Crystal & Symmetry & Theory & Highest zone-centre vibration of the computed cell [cm⁻¹] \\
\hline
In$_{5}$As$_{2}$PSO$_{2}$ & Pmm2, no. 25 & PBEsol & 498.0 \\